DFT results

1. Sr₃Ga₃Ge₂TaO₁₄ (No. 150): DFT (LDA) calculated largest energy gap near the Fermi level 3.520 eV, calculated E_gap (HOMO-LUMO) 3.520 eV
2. beta-Al₂TiO₅, Al-site Ru, 1 in every 12 substituted: MACE-MPA-0 (machine-learned potential) ΔE_sub 6.29 eV
3. AlB2-type TiB2 (P6/mmm), N substituting for B, 1 in 16: DFT-r2SCAN cell parameter a 3.006 Å, cell length c 3.251 Å, avg. dopant–NN distance (3 neighbors) 1.724 Å, volume change per atom -0.720 %
4. Al₆P₅Sb (No. 156), P-site Si (site 5 of 5), 1 in every 15 substituted: SevenNet-l3i5 (machine-learned potential) ΔE_sub 1.94 eV
5. ScPd₅In₂ (No. 139), neutral In-site vacancy, 32-atom cell, μi = μi(pure element): DFT-r2SCAN E_form 1.22 eV
6. HfCo₂Al₅ (No. 139), (100) slab, slab thickness = 9.8 Å: DFT-HSE06 (remark: doubtful: it includes the strain energy of another functional's geometry) surface energy σ 2.31 J m⁻²
7. WTiSiC₃ (No. 156), (112̄0) slab, slab thickness = 7.9 Å: DFT-HSE06 work function 4.05 eV
8. LaRhNiSnSb (No. 129), (100) slab, slab thickness = 6.6 Å: DFT-HSE06 calculated band-gap energy 0.00 eV
9. ordered Sn₀.₅Ge₀.₅S₀.₅Se₁.₅ (No. 2): OFR2 calculated E_gap (HOMO-LUMO) 0.000 eV
10. Rb₂MgCl₂Br₂ (No. 139), neutral Mg-site vacancy, 35-atom cell, μi = μi(pure element): DFT-PBEsol E_form 7.06 eV
11. Si₃C (No. 63): DFT-HSE06 calculated band-gap energy 0.00 eV
12. Rh₅Pt₃ (No. 123), (110) slab, slab thickness = 9.6 Å: DFT-HSE06 calculated band-gap energy 0.00 eV
13. Mn3Pt (Pm-3m), As substituting for Mn, 1 in 24: DFT-r2SCAN (remark: doubtful: the cells may be in different spin or electronic states, so their differences needn't come from the stated change) net magnetic moment of the simulation cell (spin only) 81.43 Bohr magnetons
14. HgZn₅S₄Se₂ (No. 1), Zn-site Cd (site 1 of 5), 1 in every 10 substituted: PET-OMAD-S (machine-learned potential) ΔE_sub 0.41 eV
15. Au3Cu (Pm-3m), Ta substituting for Au, 1 in 24: DFT (LDA) (remark: doubtful: it includes the strain energy of another functional's geometry) ΔE_sub 0.36 eV
16. Rb₂CaBr₄ (No. 12): DFT-r2SCAN hole conductivity effective mass (directional harmonic mean) 1.246 m0